First-principles data

formula  symmetry  system  theory  calculated electronic band gap [eV]
Ni4Cu5  I4/mmm  (101) surface, 9.5 Å film  HSE06  0.00